First-principles data

Formula; Symmetry; Theory; Mean atomic volume [Å3/atom]
GaInAsSb; R3m; PET-OMat-S (machine-learned potential); 30.2